| crystal | symmetry | case | method | remark | result |
|---|---|---|---|---|---|
| YCu₂ScO₂Se₂ | P4mm, No. 99 | hole carriers | HSE06 with spin–orbit coupling | - | thermoelectric power (TEP) at 600 K with doping of 1e+18 per cubic centimetre 706 μV/K; thermoelectric power (TEP) at 600 K with doping of 1e+19 per cubic centimetre 509 μV/K; thermoelectric power (TEP) at 600 K with doping of 1e+20 per cubic centimetre 317 μV/K; thermoelectric power (TEP) at 600 K with doping of 1e+21 per cubic centimetre 148 μV/K |
| chalcopyrite GaAs₀.₅P₀.₅ | - | hole carriers | HSE06 with spin–orbit coupling | - | thermoelectric power (TEP) at 600 K with doping of 1e+18 per cubic centimetre 575 μV/K; thermoelectric power (TEP) at 600 K with doping of 1e+19 per cubic centimetre 379 μV/K; thermoelectric power (TEP) at 600 K with doping of 1e+20 per cubic centimetre 201 μV/K; thermoelectric power (TEP) at 600 K with doping of 1e+21 per cubic centimetre 77 μV/K |
| Cd₄OF₆ | P4₂/nmc, No. 137 | hole carriers | r2SCAN with spin–orbit coupling | The holes are so heavy that they may hop rather than move in bands, which the calculation assumes | thermoelectric power (TEP) at 600 K with doping of 1e+18 per cubic centimetre 838 μV/K; thermoelectric power (TEP) at 600 K with doping of 1e+19 per cubic centimetre 640 μV/K; thermoelectric power (TEP) at 600 K with doping of 1e+20 per cubic centimetre 442 μV/K; thermoelectric power (TEP) at 600 K with doping of 1e+21 per cubic centimetre 243 μV/K |
| CaGaGe | P6₃/mmc, No. 194 | hole carriers | HSE06 with spin–orbit coupling | - | thermoelectric power (TEP) at 600 K with doping of 1e+18 per cubic centimetre -32 μV/K; thermoelectric power (TEP) at 600 K with doping of 1e+19 per cubic centimetre -32 μV/K; thermoelectric power (TEP) at 600 K with doping of 1e+20 per cubic centimetre -31 μV/K; thermoelectric power (TEP) at 600 K with doping of 1e+21 per cubic centimetre -15 μV/K |
| ordered Hg₀.₂₅Zn₀.₇₅Se | Pmn2₁, No. 31 | electrons in the conduction band | HSE06 with spin–orbit coupling | - | thermoelectric power (TEP) at 600 K with doping of 1e+18 per cubic centimetre -313 μV/K; thermoelectric power (TEP) at 600 K with doping of 1e+19 per cubic centimetre -138 μV/K; thermoelectric power (TEP) at 600 K with doping of 1e+20 per cubic centimetre -42 μV/K |
| Sr₄N₂S | Cmcm, No. 63 | hole carriers | r2SCAN with spin–orbit coupling | The undoped crystal's own electrons and holes change the coefficient by 10 μV/K or more up to 10¹⁹ per cm³ at 900 K, and the second set's often at heavier doping and lower temperature too. Those values, of which some even have their sign reversed, hang on the gap, and on giving electrons and holes the same relaxation time. r2SCAN usually makes a gap too narrow. HSE06 gives these bands a gap of 1.32 eV | thermoelectric power (TEP) at 600 K with doping of 1e+18 per cubic centimetre 665 μV/K; thermoelectric power (TEP) at 600 K with doping of 1e+19 per cubic centimetre 469 μV/K; thermoelectric power (TEP) at 600 K with doping of 1e+20 per cubic centimetre 276 μV/K; thermoelectric power (TEP) at 600 K with doping of 1e+21 per cubic centimetre 119 μV/K |
| ZnAlON | Pmc2₁, No. 26 | electrons in the conduction band | r2SCAN with spin–orbit coupling | - | thermoelectric power (TEP) at 600 K with doping of 1e+18 per cubic centimetre -426 μV/K; thermoelectric power (TEP) at 600 K with doping of 1e+19 per cubic centimetre -234 μV/K; thermoelectric power (TEP) at 600 K with doping of 1e+20 per cubic centimetre -82 μV/K |
| ZnAl₂Te₃Se | P1, No. 1 | hole carriers | r2SCAN with spin–orbit coupling | - | thermoelectric power (TEP) at 600 K with doping of 1e+18 per cubic centimetre 606 μV/K; thermoelectric power (TEP) at 600 K with doping of 1e+19 per cubic centimetre 411 μV/K; thermoelectric power (TEP) at 600 K with doping of 1e+20 per cubic centimetre 237 μV/K; thermoelectric power (TEP) at 600 K with doping of 1e+21 per cubic centimetre 111 μV/K |
| Ag₂MgSiSe₄ | I4̄2m, No. 121 | hole carriers | r2SCAN with spin–orbit coupling | - | thermoelectric power (TEP) at 600 K with doping of 1e+18 per cubic centimetre 708 μV/K; thermoelectric power (TEP) at 600 K with doping of 1e+19 per cubic centimetre 510 μV/K; thermoelectric power (TEP) at 600 K with doping of 1e+20 per cubic centimetre 314 μV/K; thermoelectric power (TEP) at 600 K with doping of 1e+21 per cubic centimetre 135 μV/K |
| C15b Laves phase MgCu₄Sn | - | electrons in the conduction band | HSE06 with spin–orbit coupling | - | thermoelectric power (TEP) at 600 K with doping of 1e+18 per cubic centimetre 11 μV/K; thermoelectric power (TEP) at 600 K with doping of 1e+19 per cubic centimetre 11 μV/K; thermoelectric power (TEP) at 600 K with doping of 1e+20 per cubic centimetre 11 μV/K; thermoelectric power (TEP) at 600 K with doping of 1e+21 per cubic centimetre 6 μV/K |
| AgNbO3 | Pm-3m | holes | r2SCAN with spin–orbit coupling | - | thermoelectric power (TEP) at 600 K with doping of 1e+18 per cubic centimetre 850 μV/K; thermoelectric power (TEP) at 600 K with doping of 1e+19 per cubic centimetre 652 μV/K; thermoelectric power (TEP) at 600 K with doping of 1e+20 per cubic centimetre 455 μV/K; thermoelectric power (TEP) at 600 K with doping of 1e+21 per cubic centimetre 270 μV/K |
| double perovskite Ca₂InSbO₆ | - | electrons in the conduction band | r2SCAN with spin–orbit coupling | - | thermoelectric power (TEP) at 600 K with doping of 1e+18 per cubic centimetre -472 μV/K; thermoelectric power (TEP) at 600 K with doping of 1e+19 per cubic centimetre -277 μV/K; thermoelectric power (TEP) at 600 K with doping of 1e+20 per cubic centimetre -109 μV/K |
| ZrTi2Ni2Pd2As4 | Pm | electrons | r2SCAN with spin–orbit coupling | The undoped crystal's own electrons and holes change the coefficient by 10 μV/K or more up to 10²¹ per cm³ at 300 K, up to 10²¹ at 600 K and up to 10²¹ at 900 K, and the second set's often at heavier doping and lower temperature too. Those values hang on the overlap, and on giving electrons and holes the same relaxation time. r2SCAN can close a real gap | thermoelectric power (TEP) at 600 K with doping of 1e+18 per cubic centimetre -8 μV/K; thermoelectric power (TEP) at 600 K with doping of 1e+19 per cubic centimetre -9 μV/K; thermoelectric power (TEP) at 600 K with doping of 1e+20 per cubic centimetre -15 μV/K; thermoelectric power (TEP) at 600 K with doping of 1e+21 per cubic centimetre -53 μV/K |
| tetragonal Rb2TeBr6 | I4/m | holes | r2SCAN with spin–orbit coupling | - | thermoelectric power (TEP) at 600 K with doping of 1e+18 per cubic centimetre 732 μV/K; thermoelectric power (TEP) at 600 K with doping of 1e+19 per cubic centimetre 533 μV/K; thermoelectric power (TEP) at 600 K with doping of 1e+20 per cubic centimetre 334 μV/K; thermoelectric power (TEP) at 600 K with doping of 1e+21 per cubic centimetre 131 μV/K |
| CaAg₂GeSe₄ | I222, No. 23 | hole carriers | HSE06 with spin–orbit coupling | - | thermoelectric power (TEP) at 600 K with doping of 1e+18 per cubic centimetre 459 μV/K; thermoelectric power (TEP) at 600 K with doping of 1e+19 per cubic centimetre 267 μV/K; thermoelectric power (TEP) at 600 K with doping of 1e+20 per cubic centimetre 104 μV/K |
| Bi₃ScO₇ | C222₁, No. 20 | hole carriers | HSE06 with spin–orbit coupling | - | thermoelectric power (TEP) at 600 K with doping of 1e+18 per cubic centimetre -87 μV/K; thermoelectric power (TEP) at 600 K with doping of 1e+19 per cubic centimetre -58 μV/K; thermoelectric power (TEP) at 600 K with doping of 1e+20 per cubic centimetre 144 μV/K; thermoelectric power (TEP) at 600 K with doping of 1e+21 per cubic centimetre 119 μV/K |